First-principles data

r2SCAN meta-GGA gives SnCl4 [P2/c, monoclinic] a calculated minimum direct band gap of 2.741 eV.